DFT results

compound	case	theory	remark	mean reaction energy per molecule [eV]	reaction energy of putting back the most weakly held molecule [eV]
amorphous SiO2 with 4.1 OH per 100 Å² of surface	full inhibitor layer of pivalic acid (bound by tBuCOOH + OH* → C5H9O2* + H2O), lateral cell area 1.45 nm², 2.8 molecules per square nanometre	optB88-vdW//r2SCAN+rVV10	r2SCAN+rVV10 missed its lab check on layers' densities and losses; one patch of a glass that a learned potential made; the slab has a lower form	-0.18	-0.16